First-principles data

Q: What does LDA on r2SCAN+rVV10 geometries give for a slab of hexagonal wurtzite Zn₀.₆₇Mg₀.₃₃O(0001) in contact on both sides with the Ti-terminated surface of short-circuited TiB₂(0001) electrodes (film 8 cation planes thick, ordered alloy with zigzag chains of the rarer cation, AlB₂-type TiB₂ electrodes strained to fit it, single polarization domain) (remark: not checked against measurements; the electrode is strained by up to 7.3%; an interface reacted; carriers spilled into the film in r2SCAN+rVV10, so barriers and fields reflect a pinned band edge, not the interface)?
A: The out-of-plane electric field in the film (negative when opposite to the polarization) is 7.4 MV/cm.

Q: What does PBEsol on r2SCAN+rVV10 geometries give for a short-circuited Co(0001)/wurtzite Al₀.₇₅Y₀.₂₅N(0001)/Co(0001) capacitor (8 cation layers thick, ordered alloy with zigzag minority-cation chains, hcp Co strained to match the film, single domain, abrupt interfaces) (remark: not checked against measurements)?
A: The out-of-plane electric field in the film (negative when opposite to the polarization) is 1.4 MV/cm.

Task: estimate the RPBE on r2SCAN+rVV10 geometries result for a ferroelectric Pca2_1 Hf₀.₅Zr₀.₅O₂(001) film sandwiched between W(110) electrodes under short-circuit conditions (abrupt-interface single-domain slab with 8 cation planes, ordered cation arrangement, +1% equibiaxial strain, film lattice imposed in plane on bcc W, zero of polarization at cubic fluorite) (remark: not checked against measurements).
Answer: out-of-plane electric field in the film (negative when opposite to the polarization) 2.9 MV/cm

Q: What does RPBE on r2SCAN+rVV10 geometries give for a wurtzite Al₀.₈₆B₀.₁₄N(0001) film sandwiched between N-terminated NbN(111) electrodes under short-circuit conditions (film thickness 8 cation layers, ordered zigzag chains of the minor cation, B1-NbN constrained to the film's in-plane lattice, one domain) (remark: not checked against measurements; an electrode reconstructed; an interface reacted)?
A: The out-of-plane electric field in the film (negative when opposite to the polarization) is -5.5 MV/cm.